First-principles data

Hf5Te in C2/m by GAM → formation energy per atom -0.01 eV atom⁻¹
hexagonal MoZrP in No. 189 by rMS-RPBEl → formation energy per atom -1.01 eV atom⁻¹
monoclinic Pb3SnSTe2Se in No. 6 by optB88-vdW (remark: doubtful: it includes the strain energy of another functional's geometry) → formation energy per atom -0.48 eV atom⁻¹
orthorhombic Pd2WV in No. 65 by HSE06 → formation energy per atom -0.07 eV atom⁻¹
trigonal VSi2C3 in No. 156 by HSE06 → formation energy per atom -0.09 eV atom⁻¹
Rb2TiF4Cl2 in C2/m by mBEEF → formation energy per atom -3.03 eV atom⁻¹
orthorhombic CdCu2GeSe2Te2 in No. 42 by HSE06 (remark: doubtful: it includes the strain energy of another functional's geometry) → formation energy per atom -0.37 eV atom⁻¹
Rb2YScSe4 in P2/m by HSE06 → formation energy per atom -1.88 eV atom⁻¹
Ga2At3 in I41/amd by PET-MAD-S 1.6 (machine-learned potential) → formation energy per atom -0.28 eV atom⁻¹
hexagonal CuCaAs in No. 194 by MS0 → formation energy per atom -0.84 eV atom⁻¹
Si2GeSn in Pmm2 by r2SCAN → formation energy per atom 0.11 eV atom⁻¹
tetragonal Zn2PtBaSi in No. 107 by optB88-vdW → formation energy per atom -0.56 eV atom⁻¹
tetragonal TiSiO4 in No. 119 by PBEsol → formation energy per atom -2.91 eV atom⁻¹
ReMo2S3Se2Te in Cm by rVV10 → formation energy per atom -0.51 eV atom⁻¹
chalcopyrite GaInAs2 by HSE06 → formation energy per atom -0.40 eV atom⁻¹
tetragonal YLaH4 in No. 123, (1,1) superlattice by r2SCAN+SOC → formation energy per atom -0.76 eV atom⁻¹
Ga2AlAsS3 in Cm by PET-OMAD-S (machine-learned potential) → formation energy per atom -0.67 eV atom⁻¹
ScHfZnGa in P4mm by HSE06 (remark: doubtful: it includes the strain energy of another functional's geometry) → formation energy per atom -0.41 eV atom⁻¹
SnZnSe2 in Cm by HSE06 → formation energy per atom -0.53 eV atom⁻¹
tetragonal GaHf2Ti in No. 123 by PET-OMat-S (machine-learned potential) → formation energy per atom -0.25 eV atom⁻¹
orthorhombic Zn2CdSSe2 in No. 44 by PBEsol → formation energy per atom -0.65 eV atom⁻¹
hexagonal GaAgHf in No. 187 by rSCAN (remark: doubtful: it includes the strain energy of another functional's geometry) → formation energy per atom -0.28 eV atom⁻¹
orthorhombic ZnNiRhCa2 in No. 44 by PBEsol → formation energy per atom -0.34 eV atom⁻¹
trigonal Hf2C in No. 164 by PET-MAD-S 1.6 (machine-learned potential) → formation energy per atom -0.77 eV atom⁻¹
hexagonal ScYCO in No. 186 by PBEsol → formation energy per atom -1.86 eV atom⁻¹
CdIn2SnO6 in R3 by LDA (remark: doubtful: it includes the strain energy of another functional's geometry) → formation energy per atom -1.85 eV atom⁻¹
cubic GaZnNiRu in No. 216 by PBEsol → formation energy per atom -0.27 eV atom⁻¹
rhombohedral In3ScZn2O8 in No. 166 by MACE-MPA-0 (machine-learned potential) → formation energy per atom -2.00 eV atom⁻¹
rhombohedral V2CGe in No. 160 by LDA (remark: doubtful: it includes the strain energy of another functional's geometry) → formation energy per atom -0.54 eV atom⁻¹
trigonal Ga2MnO4 in No. 164 by rVV10 (remark: not the ground state) → formation energy per atom -1.77 eV atom⁻¹
tetragonal CuPdPtHf in No. 119 by PBEsol → formation energy per atom -0.77 eV atom⁻¹
hexagonal PdSrAs in No. 194 by rSCAN → formation energy per atom -1.06 eV atom⁻¹